Simulation summary

MACE-MPA-0 (machine-learned potential) predicts that ZrGaAl2 (P4/mmm) has an elastic constant C44 of 64.87 GPa, a Poisson's ratio (Hill average) of 0.273, a longitudinal speed of sound in a polycrystal of 5.924 km/s, a transverse speed of sound in a polycrystal of 3.311 km/s and an elastic Debye temperature of 427.0 K.